First-principles data

Formula  Symmetry  Case  Theory  Result
KMnO2  Cmcm  -  r2SCAN+U  largest atomic moment 3.19 μB; magnetisation 0.00 T; lead of parallel spins over the best other order -53 meV per magnetic atom
lithium zinc phosphide (LiZnP)  F-43m  (211) surface  r2SCAN meta-GGA  surface energy 0.89 J/m²
CaN12NaNi2Ti8  C2/m  -  r2SCAN meta-GGA  shear modulus 87 GPa; Young's modulus 229 GPa
CdHgRh  Pmmm  -  r2SCAN+rVV10  density 11.18 g/cm³; energy above competing phases -2 meV/atom; cohesive energy 2.75 eV/atom; states at Fermi level 0.30 per eV per atom
NaMgP  P4/nmm  -  LAK  volume 20.9 Å³ per atom
Br3F5  Cm  -  r2SCAN+rVV10  net moment 0.00 μB per atom
Lu2Co3Ru  P63/mmc  (10-12) surface  r2SCAN meta-GGA  surface energy 1.85 J/m²
BiCoO6SbSr  R3  -  r2SCAN+U  energy of formation -1.91 eV per atom
C6NbPb3Zr8  P63/mcm  (11-20) surface  r2SCAN meta-GGA  surface energy 1.77 J/m²
NiPtSc2  Fm-3m  -  r2SCAN meta-GGA  net moment 0.00 μB per atom
dicobalt arsenide (Co2As)  Pnma  -  r2SCAN meta-GGA  net moment 0.00 μB per atom
H3Mn4O8  Cm  -  r2SCANh  theoretical least direct gap 2.01 eV; density 4.57 g/cm³; energy above competing phases 27 meV/atom